Calculated properties

crystal & symmetry & case & method & remark & result \\
\hline
SrCa$_{2}$In$_{2}$Ge & Cmcm, orthorhombic & neutral vacancy on the indium sublattice, 36-atom cell, from the pure elements & MACE-MPA-0 (machine-learned potential) & - & formation energy 1.14 eV \\
AuCu$_{5}$ & Cmmm, orthorhombic & (010) face, 11.0 Å film & mBEEF & - & work function Φ 4.52 eV \\
CuPS & Pnma, orthorhombic & tellurium on the phosphorus site, 1 in 8 & MS1 & - & density of states within about 0.4 eV of the Fermi energy 0.131 states/eV per atom \\
Al$_{3}$N$_{2}$As & P3m1, trigonal & neutral vacancy on the nitrogen sublattice (site 3 of 4), 36-atom cell & r²SCAN & - & density of states within about 0.4 eV of the Fermi energy 0.172 states/eV per atom \\
Mg2CuInSe4 & Cm & neutral In vacancy, 32-atom cell & r²SCAN+D3(BJ)-ATM & doubtful: the moment doesn't fit the electron count, so bands are partly filled on this k-mesh & total spin moment m$_{s}$ of the cell 1.128 Bohr magnetons; largest local spin magnetic moment μ$_{spin}$ 0.159 Bohr magnetons \\
B20 NiSi & P213 & V substituting for Si, 1 in 16 & HSE & doubtful: it includes the strain energy of another functional's geometry & substitution energy -0.26 eV \\
AuF$_{2}$ & Cmce, orthorhombic & - & r²SCAN+D3(BJ) & - & cell length a 5.948 Å; lattice constant b 5.888 Å; lattice constant c 5.201 Å; density 8.566 g/cc; average nearest-neighbor distance 2.088 Å; average interlayer spacing 2.944 Å \\
Pb$_{2}$AlTaO$_{6}$ & R$\bar{3}$, rhombohedral & neutral vacancy on the oxygen sublattice, 40-atom cell, from the pure elements & HSE & doubtful: it includes the strain energy of another functional's geometry & formation energy 5.51 eV \\
Mg$_{3}$LuSc$_{2}$N$_{3}$O$_{3}$ & C2/m, monoclinic & - & HISS & - & calculated electronic band gap 2.55 eV \\
InGaAl6N8 & P3m1 & - & DSH & - & calculated widest band gap in the vicinity of the Fermi level 2.837 eV; calculated energy gap between occupied and unoccupied states 2.837 eV \\
SnSi$_{8}$C & R3m, rhombohedral & - & SCAN+rVV10 & doubtful: it includes the strain energy of another functional's geometry & enthalpy of formation 0.30 eV/atom \\
Heusler MnFe$_{2}$Si & - & cobalt on the silicon site, 1 in 8 & vdW-DF2 & - & density of states within about 0.4 eV of the Fermi energy 0.960 states/eV per atom; spin polarization around the Fermi energy 58.40 %; total spin moment m$_{s}$ of the cell 25.76 Bohr magnetons; largest local spin magnetic moment μ$_{spin}$ 2.152 Bohr magnetons \\
Mg3La & - & (0001) film, about 8 Å thick & GGA-PBEsol & doubtful & density of states within about 0.2 eV of the Fermi energy 0.898 states/eV per atom \\
C$_{8}$N$_{4}$H$_{24}$BrCl & P2$_{1}$, monoclinic & - & GGA-PBEsol & - & cell volume per atom 8.8 Å3/atom \\
BaTlAs & P3m1, trigonal & (11$\bar{2}$0) face, 6.9 Å film & optB88-vdW & - & calculated electronic band gap 0.72 eV \\
ZrPd$_{6}$Zn & P4/mmm, tetragonal & - & r²SCAN+D3(BJ) & - & density of states within about 0.4 eV of the Fermi energy 0.570 states/eV per atom \\
KAuS$_{3}$ & C2/c, monoclinic & neutral vacancy on the sulfur sublattice (4-fold site), 30-atom cell & r²SCAN & - & avg. 1NN radial relaxation around the defect (+ outward, − inward) -0.693 Å; displacement d$_{max}$ of the most displaced host atom 1.129 Å \\
Cd$_{2}$Zn$_{3}$Se$_{2}$Te$_{3}$ & Cm, monoclinic & (010) face, 6.4 Å film & PET-OMat-S (machine-learned potential) & - & γ$_{surf}$ 0.26 J m-2 \\
Ca$_{4}$Al$_{2}$N & - & slab cut parallel to the (110) plane, about 8 Å thick (on the ordered crystal's own axes), with Ba for the outermost Ca & HSE12s & - & density of states within about 0.2 eV of the Fermi energy 0.361 states/eV per atom \\
Ta$_{2}$Mo$_{4}$B$_{3}$C & Amm2, orthorhombic & - & r²SCAN & doubtful: the cell and its end members may not have kept one structure & ΔE$_{mix}$ vs. P4/mbm TaMo$_{2}$B$_{2}$ and P4/mbm TaMo$_{2}$C$_{2}$ 42.21 meV atom⁻¹ \\
Pb$_{6}$SSe$_{2}$Te$_{3}$ & P3m1, trigonal & neutral selenium-on-tellurium antisite defect (site 1 of 3), 36-atom cell, from the pure elements & MACE-MPA-0 (machine-learned potential) & - & formation energy -0.26 eV \\
ordered Cu$_{2}$Si$_{0.75}$Ge$_{0.25}$ & I4mm, tetragonal & - & GGA-PBEsol & - & enthalpy of formation 0.00 eV/atom \\
GaAlBAs$_{3}$ & Pm, monoclinic & - & HSE & - & calculated widest band gap in the vicinity of the Fermi level 1.322 eV; calculated energy gap between occupied and unoccupied states 1.322 eV \\
Hf$_{2}$MoGa$_{5}$ & I4/mmm, tetragonal & neutral vacancy on the gallium sublattice (next to 8 Ga and 4 Hf), 32-atom cell, from the pure elements & r²SCAN+SOC & doubtful: it includes the strain energy of another functional's geometry & formation energy 0.24 eV \\